Calculated properties

With LDA, we obtain for Ti₄InC₂Se [P6̄m2] a density of states N(E) averaged over approximately E_F ± 0.2 eV of 0.267 states/eV per atom.
Calculations on Ga₃AlN₃As [P3m1] with MACE-MPA-0 (machine-learned potential) yield a volume per atom of 14.0 A^3/atom.
Calculations on rutile HfO₂ [P4₂/mnm] with HSE06+BSE yield a binding energy E_b of the lowest-energy direct exciton of 0.543 eV and a refractive index at 589 nm including excitonic effects of 2.110. When HfO2 (phase not stated) is measured, the refractive index is 2.08 (at 600 nm, 298 K).
With HSE06, we obtain for Na2HfSeO6 [R-3] (remark: without LO-TO splitting) a maximum zone-center phonon frequency (no LO-TO splitting) of 895 1/cm.